Al3RuSc3Si2 in P-62m was studied in DFT (r2SCAN), where its interband ε_2 at 3 eV equals 19 and its interband ε_2 at 5 eV equals 10.